rev-vdW-DF2 gives an adlayer of iPr-dad on Ni/Si-terminated NiSi(111) (1.54 nm² cell, iPr-dad: 1,4-diisopropyl-1,4-diazabutadiene) (remark: not checked against measurements; the surface itself rearranges; a forced packing, past saturation) an average binding energy per adsorbate at 3.2 per nm², with negative meaning bound of 0.03 eV.

rev-vdW-DF2 predicts that an adlayer of cymene on Ru(10-11) (1.59 nm² cell, cymene: p-cymene) (remark: not checked against measurements) has an average binding energy per adsorbate at 0.6 per nm², with negative meaning bound of -2.98 eV, an average binding energy per adsorbate at 1.3 per nm², with negative meaning bound of -2.75 eV and an average binding energy per adsorbate at 1.9 per nm², with negative meaning bound of -2.62 eV.

optB88-vdW//rev-vdW-DF2 gives an adlayer of NH3 on Sc/Si-terminated ScSi(010) (axes c < a < b) (1.16 nm² cell) (remark: not checked against measurements; the program warned about an electronic state) an average binding energy per adsorbate at 5.2 per nm², with negative meaning bound of -1.01 eV, an average binding energy per adsorbate at 6.9 per nm², with negative meaning bound of -0.98 eV and an average binding energy per adsorbate at 7.7 per nm², with negative meaning bound of -0.86 eV.

rev-vdW-DF2 gives CO-covered Si-terminated tetragonal MoSi2(112) (slab cell with a surface area of 1.24 nm²) (remark: not checked against measurements; the surface itself rearranges; at best metastable in rev-vdW-DF2) an average binding energy per adsorbate at 11.3 per nm², with negative meaning bound of -0.58 eV and an average binding energy per adsorbate at 14.5 per nm², with negative meaning bound of -0.38 eV.

optB88-vdW//rev-vdW-DF2 gives an adlayer of C2H4 on the Si-terminated (011) surface of MnP-type RhSi (lattice parameters b < a < c) (slab cell with a surface area of 1.58 nm²) (remark: not checked against measurements) an average binding energy per adsorbate at 0.6 per nm², with negative meaning bound of -1.08 eV, an average binding energy per adsorbate at 4.4 per nm², with negative meaning bound of -1.01 eV and an average binding energy per adsorbate at 5.1 per nm², with negative meaning bound of -1.03 eV.

rev-vdW-DF2 gives the PhEt-covered molybdenum (321) surface (1.67 nm² cell, PhEt: ethylbenzene) (remark: not checked against measurements) an average binding energy per adsorbate at 0.6 per nm², with negative meaning bound of -2.61 eV, an average binding energy per adsorbate at 1.2 per nm², with negative meaning bound of -2.61 eV, an average binding energy per adsorbate at 1.8 per nm², with negative meaning bound of -2.60 eV and an average binding energy per adsorbate at 2.4 per nm², with negative meaning bound of -2.24 eV.

rev-vdW-DF2 predicts that C6H6-covered Al-terminated γ-TiAl(110) (slab cell with a surface area of 1.83 nm²) (remark: not checked against measurements; at best metastable in rev-vdW-DF2; a forced packing, past saturation; the program warned about an electronic state) has an average binding energy per adsorbate at 4.4 per nm², with negative meaning bound of 1.40 eV.

RPBE//rev-vdW-DF2 gives chd (1,3-cyclohexadiene) adsorbed on Ir(211) (1.82 nm² cell, chd: 1,3-cyclohexadiene) (remark: not checked against measurements; a forced packing, past saturation) an average binding energy per adsorbate at 4.4 per nm², with negative meaning bound of 0.82 eV.

optB88-vdW//rev-vdW-DF2 gives a layer of adsorbed COD on the Cu(111) slab (0.9 nm² cell, cod: 1,5-cyclooctadiene) (remark: not checked against measurements; at best metastable in rev-vdW-DF2) an average binding energy per adsorbate at 3.3 per nm², with negative meaning bound of -0.72 eV.

optB88-vdW//rev-vdW-DF2 predicts that the (110) facet of RhAl, Al/Rh-terminated, with adsorbed CO (slab cell with a surface area of 1.01 nm²) (remark: not checked against measurements) has an average binding energy per adsorbate at 1.0 per nm², with negative meaning bound of -1.81 eV, an average binding energy per adsorbate at 4.0 per nm², with negative meaning bound of -1.79 eV, an average binding energy per adsorbate at 5.9 per nm², with negative meaning bound of -1.66 eV, an average binding energy per adsorbate at 7.9 per nm², with negative meaning bound of -1.50 eV, an average binding energy per adsorbate at 9.9 per nm², with negative meaning bound of -1.28 eV and an average binding energy per adsorbate at 11.9 per nm², with negative meaning bound of -1.13 eV.

r2SCAN+rVV10//rev-vdW-DF2 gives an adlayer of CO on Al/Co-terminated CoAl(110) (0.91 nm² cell) (remark: not checked against measurements; the program warned about an electronic state; the slab's lower magnetic state isn't used) an average binding energy per adsorbate at 4.4 per nm², with negative meaning bound of -2.53 eV.

r2SCAN+rVV10//rev-vdW-DF2 predicts that AlCl overlayer on Pt(111) (slab cell with a surface area of 1.29 nm²) (remark: not checked against measurements; may be far too high, as forms that rebuild the surface were set aside) has an average binding energy per adsorbate at 9.3 per nm², with negative meaning bound of -4.23 eV.

r2SCAN+rVV10//rev-vdW-DF2 gives an adlayer of NO on N/Ti-terminated TiN(100) (1.07 nm² cell) (remark: not checked against measurements) an average binding energy per adsorbate at 16.8 per nm², with negative meaning bound of -1.27 eV.

rev-vdW-DF2 predicts that the (110) facet of IrAl, Al/Ir-terminated, with adsorbed PF3 (slab cell with a surface area of 1.02 nm²) (remark: not checked against measurements; a forced packing, past saturation) has an average binding energy per adsorbate at 6.8 per nm², with negative meaning bound of -0.90 eV and an average binding energy per adsorbate at 7.8 per nm², with negative meaning bound of -0.14 eV.

rev-vdW-DF2 predicts that the (100) facet of CoSi, Co/Si-terminated, with adsorbed NO (slab cell with a surface area of 1.17 nm²) (remark: not checked against measurements; lies above a mixture of thinner and denser layers in rev-vdW-DF2) has an average binding energy per adsorbate at 11.1 per nm², with negative meaning bound of -1.64 eV and an average binding energy per adsorbate at 11.9 per nm², with negative meaning bound of -1.54 eV.

RPBE//rev-vdW-DF2 predicts that an adlayer of NH3 on Rh(111) (1.01 nm² cell) has an average binding energy per adsorbate at 1.0 per nm², with negative meaning bound of -0.59 eV, an average binding energy per adsorbate at 2.0 per nm², with negative meaning bound of -0.50 eV, an average binding energy per adsorbate at 3.0 per nm², with negative meaning bound of -0.42 eV, an average binding energy per adsorbate at 4.0 per nm², with negative meaning bound of -0.36 eV, an average binding energy per adsorbate at 5.0 per nm², with negative meaning bound of -0.20 eV and an average binding energy per adsorbate at 6.0 per nm², with negative meaning bound of -0.11 eV.